Simulation summary

amorphous In-Zn mixed oxide with a molar In-to-Zn ratio of 1:2, Zn atom (bonded to 5 O; to 4 O without the defect; 3.31 Å from the defect) at interstitial H (charge +1; as a hydroxyl; nearest metals Zn at 2.4 Å, Zn at 2.4 Å, Zn at 2.5 Å, Zn at 2.6 Å and In at 2.6 Å) by r²SCAN (remark: not checked against measurements; a learned potential made the glass; without the cell's charged background, about 0.2 eV higher per unit of positive charge; with the core hole its sign may differ) → initial-state Zn 1s binding-energy shift (relative to its element's mean in the defect-free film) 0.02 eV, initial-state Zn 1s binding-energy shift (relative to the same atom without the defect) 0.03 eV
amorphous In-Ga-Zn oxide (In:Ga:Zn = 2:1:3), Zn atom (bonded to 4 O; 3.65 Å from the defect) at an O vacancy (charge +2; the missing O was bonded to 1 In, 1 Ga and 2 Zn; nearest metals Zn at 2.2 Å, Ga at 2.3 Å, Zn at 2.4 Å, In at 2.6 Å and Zn at 3.4 Å) by r²SCAN (remark: not checked against measurements; a learned potential made the glass; without the cell's charged background, about 0.2 eV higher per unit of positive charge; with the core hole its sign may differ) → initial-state Zn 1s binding-energy shift (relative to its element's mean in the defect-free film) -0.33 eV, initial-state Zn 1s binding-energy shift (relative to the same atom without the defect) -0.23 eV
amorphous In-Zn mixed oxide with a molar In-to-Zn ratio of 1:5, Zn atom (bonded to 4 O; 2.35 Å from the defect) (the lower in shift of 2 such) at interstitial H (charge -1; as a hydroxyl; nearest metals Zn at 2.3 Å, Zn at 2.3 Å, Zn at 2.6 Å, In at 2.6 Å and In at 2.6 Å) by r²SCAN (remark: not checked against measurements; a learned potential made the glass; metals trap two of the electrons, and in HSE06 such forms are almost never as stable as charge +1; without the cell's charged background, about 0.2 eV higher per unit of positive charge; with the core hole its sign may differ) → initial-state Zn 1s binding-energy shift (relative to its element's mean in the defect-free film) 0.08 eV, initial-state Zn 1s binding-energy shift (relative to the same atom without the defect) 0.09 eV
amorphous Ga-Zn mixed oxide with a molar Ga-to-Zn ratio of 1:5, Zn atom (bonded to 4 O; 3.55 Å from the defect) at an O vacancy holding one H (charge +1; as H on metal; the missing O was bonded to 4 Zn; nearest metals Zn at 1.6 Å, Zn at 2.0 Å, Zn at 2.1 Å, Zn at 2.9 Å and Zn at 3.5 Å) by r²SCAN (remark: not checked against measurements; a learned potential made the glass; without the cell's charged background, about 0.2 eV higher per unit of positive charge; with the core hole its sign may differ) → initial-state Zn 1s binding-energy shift (relative to its element's mean in the defect-free film) -0.23 eV, initial-state Zn 1s binding-energy shift (relative to the same atom without the defect) -0.02 eV
amorphous In-Zn mixed oxide with a molar In-to-Zn ratio of 1:3, Zn atom (bonded to 3 O; to 4 O without the defect; 1.47 Å from the defect) at an O vacancy with one H 3.0 Å away (charge -1; as H on metal; the missing O was bonded to 1 In and 3 Zn; the metals nearest to the vacant site are Zn at 1.4 Å, Zn at 1.5 Å, In at 2.1 Å, Zn at 2.5 Å and Zn at 3.2 Å) by r²SCAN (remark: not checked against measurements; a learned potential made the glass; it may ionize in a larger cell; metals trap two of the electrons, and in HSE06 such forms are almost never as stable as charge +1; without the cell's charged background, about 0.2 eV higher per unit of positive charge; with the core hole its sign may differ) → initial-state Zn 1s binding-energy shift (relative to its element's mean in the defect-free film) 0.55 eV, initial-state Zn 1s binding-energy shift (relative to the same atom without the defect) 0.82 eV
amorphous phase of In-Ga-Zn-O with 1:3:6 cation stoichiometry, Zn atom (bonded to 3 O and 1 H; to 4 O without the defect; 1.93 Å from the defect) at an O vacancy holding one H (charge -1; as H on metal; the missing O was bonded to 1 Ga and 2 Zn; nearest metals Ga at 1.8 Å, Zn at 1.9 Å, Zn at 2.5 Å, Ga at 2.9 Å and Zn at 3.4 Å) by r²SCAN (remark: not checked against measurements; a learned potential made the glass; it may ionize in a larger cell; metals trap two of the electrons, and in HSE06 such forms are almost never as stable as charge +1; without the cell's charged background, about 0.2 eV higher per unit of positive charge; with the core hole its sign may differ) → initial-state Zn 1s binding-energy shift (relative to its element's mean in the defect-free film) 0.84 eV, initial-state Zn 1s binding-energy shift (relative to the same atom without the defect) 0.90 eV
amorphous Ga-Zn mixed oxide with a molar Ga-to-Zn ratio of 1:1, Zn atom (bonded to 4 O; 3.53 Å from the defect) at interstitial H (charge -1; as a hydroxyl; nearest metals Zn at 2.4 Å, Zn at 2.5 Å, Ga at 2.6 Å, Ga at 2.7 Å and Zn at 2.7 Å) by r²SCAN (remark: not checked against measurements; a learned potential made the glass; metals trap two of the electrons; includes a lasting rearrangement of the glass; without the cell's charged background, about 0.2 eV higher per unit of positive charge; with the core hole its sign may differ) → initial-state Zn 1s binding-energy shift (relative to its element's mean in the defect-free film) -0.26 eV, initial-state Zn 1s binding-energy shift (relative to the same atom without the defect) -0.21 eV
amorphous Ga-Zn mixed oxide with a molar Ga-to-Zn ratio of 2:1, Zn atom (bonded to 4 O; 3.41 Å from the defect) at interstitial H (charge +1; as a hydroxyl; nearest metals Zn at 2.4 Å, Zn at 2.5 Å, Ga at 2.6 Å, Zn at 2.7 Å and Ga at 3.0 Å) by r²SCAN (remark: not checked against measurements; a learned potential made the glass; includes a lasting rearrangement of the glass; without the cell's charged background, about 0.2 eV higher per unit of positive charge; with the core hole its sign may differ) → initial-state Zn 1s binding-energy shift (relative to its element's mean in the defect-free film) 0.30 eV, initial-state Zn 1s binding-energy shift (relative to the same atom without the defect) 0.15 eV